Simulation summary

We ran DFT (r2SCAN) on C trapped at a vacancy in cubic Ag (#225) (C coordinated by 6 Ag) and found that its closest C-Ag contact is 2.16 Å, its d(C–nearest occupied ideal Ag site) is 2.03 Å and its distance from C to the nearest Ag vacancy is 3.5 Å.